r2SCAN meta-GGA predicts that a pair of oxygen interstitials in CuAl2 in I4/mcm, tetragonal (O atoms separated by 4.42 Å in a θ-phase supercell of 96 sites, each next to 4 Al, no host atom adjacent to both) (remark: not checked against measurements) has a binding energy (positive if they attract) of -0.083 eV.
r²SCAN+rVV10 gives a N atom occupying a S lattice site in 1T-HfS2 in P-3m1, trigonal a unpaired electrons (charge 0) of 1 and a unpaired electrons (charge -1) of 0.0.
r²SCAN+rVV10 predicts that vacancy-compensated Y-doped Pca2₁ ZrO2, Y on 6.25% of cation sites and vacancies on 1.56% of O sites ((001) film, εxx = εyy = 0%, single SQS cell (Zr30Y2O63)) (remark: not checked against measurements) has a lattice constant a of 5.281 Å, a lattice constant b of 5.076 Å and a lattice constant c of 5.112 Å.
HSE06-D3(BJ)//r²SCAN+rVV10 gives the etch reaction ZrF4(s) + 4 Hhfac(g) → Zr(hfac)4(g) + 4 HF(g) of ZrF4 in its bulk form in C2/c (remark: only r2SCAN+rVV10 has a lab check's verdict) an overall reaction energy per atom removed of 1.88 eV.